DFT (PBE) predicts that CaGe (Cmcm, No. 63) (remark: doubtful) has a mean Fermi velocity of 4.050 10⁵ m/s.
DFT (PBEsol) predicts that body-centered cubic barium (remark: doubtful) has a mean Fermi velocity of 3.622 10⁵ m/s.
LAK gives SrPb (Cmcm, No. 63) (remark: doubtful) a mean Fermi velocity of 4.519 10⁵ m/s.
DFT (PBEsol) predicts that Ti2RhCu (P4mm, No. 99) has a mean Fermi velocity of 2.563 10⁵ m/s, a shear modulus (Hill average) of 64.00 GPa, a Young's modulus (Hill average) of 170.1 GPa, an elastic constant C11 of 208.6 GPa, an elastic constant C12 of 151.9 GPa and an elastic constant C13 of 137.1 GPa.
rev-vdW-DF2 gives hcp rhenium (at 5 GPa) (remark: doubtful) a mean Fermi velocity of 5.127 10⁵ m/s.
WC gives B2 AlPt (Pm-3m, No. 221) (remark: doubtful) a mean Fermi velocity of 10.11 10⁵ m/s.
DFT (PBEsol) predicts that β1-trinickel silicide has a mean Fermi velocity of 1.664 10⁵ m/s, a Drude plasma energy (mean over directions) of 1.845 eV and a resistivity times mean free path, ρλ (mean over directions) of 24.23 10⁻¹⁶ Ω m².
DFT-LDA gives alpha-titanium (-3.6% biaxial strain in the (0001) plane) (remark: doubtful) a mean Fermi velocity of 2.426 10⁵ m/s.
PBE+D3 predicts that CsCl-type LiAg (remark: doubtful) has a mean Fermi velocity of 8.940 10⁵ m/s.
DFT (PBEsol) predicts that L11 PtCu (R-3m, No. 166) (at 5 GPa) has a mean Fermi velocity of 7.590 10⁵ m/s, a Drude plasma energy (mean over directions) of 7.169 eV, a Drude plasma energy (in the basal plane) of 8.013 eV, a resistivity times mean free path, ρλ (mean over directions) of 7.962 10⁻¹⁶ Ω m², a resistivity times mean free path, ρλ (in the basal plane) of 6.509 10⁻¹⁶ Ω m² and a resistivity times mean free path, ρλ (along c) of 14.38 10⁻¹⁶ Ω m².
DFT-LDA gives B2 cobalt aluminide (Pm-3m, No. 221) (remark: doubtful) a mean Fermi velocity of 2.969 10⁵ m/s.
DFT-LDA gives L12 TiPd3 a mean Fermi velocity of 2.594 10⁵ m/s.
DFT (PBEsol) gives AgCu2In (P-6m2, No. 187) (remark: doubtful) a mean Fermi velocity of 9.818 10⁵ m/s.
DFT (PBEsol) gives B19 MoIr (Pmma) a mean Fermi velocity of 5.751 10⁵ m/s, a shear modulus (Hill average) of 193.8 GPa, a Young's modulus (Hill average) of 489.1 GPa, a Poisson's ratio (Hill average) of 0.262, a longitudinal speed of sound in a polycrystal of 6.041 km/s and a transverse speed of sound in a polycrystal of 3.432 km/s.
DFT (PBE) gives L12 ZrAl3 (Pm-3m) (remark: doubtful) a mean Fermi velocity of 7.047 10⁵ m/s.
DFT (PBEsol) gives VMoSi (F-43m, No. 216) (on the lattice of VCoSi) a mean Fermi velocity of 3.327 10⁵ m/s, a spin polarisation near the Fermi level of 28.25 % and a largest spin moment on one atom of 0.865 μB.
DFT-LDA predicts that ordered Ta0.5Nb0.5N (P4/mmm, No. 123) (remark: doubtful) has a mean Fermi velocity of 8.449 10⁵ m/s.
SCAN predicts that L12 AuCu3 (at 12 GPa) (remark: doubtful) has a mean Fermi velocity of 8.739 10⁵ m/s.
DFT-LDA gives D022 vanadium trialuminide a mean Fermi velocity of 2.198 10⁵ m/s.
WC gives B2 CdAg (remark: doubtful) a mean Fermi velocity of 14.61 10⁵ m/s.
PBEsol+D3(BJ) predicts that hcp zinc (P63/mmc, No. 194) (+1.2% biaxial strain in the (0001) plane) has a mean Fermi velocity of 13.02 10⁵ m/s, a Drude plasma energy (mean over directions) of 9.160 eV, a Drude plasma energy (in the basal plane) of 7.722 eV, a Drude plasma energy (along c) of 11.51 eV, a resistivity times mean free path, ρλ (mean over directions) of 9.079 10⁻¹⁶ Ω m² and a resistivity times mean free path, ρλ (in the basal plane) of 11.79 10⁻¹⁶ Ω m². Measurements on unstrained Zn (P63/mmc) find a plasma energy of 10 eV and a plasma energy of 10.01 eV.
DFT-LDA predicts that L10 PdAu has a mean Fermi velocity of 4.790 10⁵ m/s, a shear modulus (Hill average) of 42.39 GPa, a Young's modulus (Hill average) of 119.1 GPa, an elastic constant C11 of 254.5 GPa, an elastic constant C12 of 160.0 GPa and an elastic constant C13 of 203.6 GPa.
r2SCAN meta-GGA gives IrHg2 (P4/mmm, No. 123) (remark: doubtful) a mean Fermi velocity of 7.348 10⁵ m/s.
DFT (PBE) predicts that NiGa2 (P-3m1, No. 164) (on the lattice of NiAl2) (remark: doubtful) has a mean Fermi velocity of 6.177 10⁵ m/s.